First-principles data

Formula  Case  Theory  Remark  ΔEB(O 1s, initial state) with respect to the pristine-film O average [eV]  Initial-state ΔBE(O 1s) vs. the same atom without the defect [eV]
a-InGaZnO4 (low density, 5.24 g/cc)  O atom (bonded to 1 In and 3 Zn; 3.98 Å from the defect) at interstitial H (charge +1; as a hydroxyl; nearest metals Zn at 2.4 Å, Zn at 2.4 Å, In at 2.7 Å, In at 2.7 Å and In at 2.7 Å)  DFT-r2SCAN  not checked against measurements; a learned potential made the glass; without the cell's charged background, about 0.2 eV higher per unit of positive charge; with the core hole its sign may differ  0.09  0.17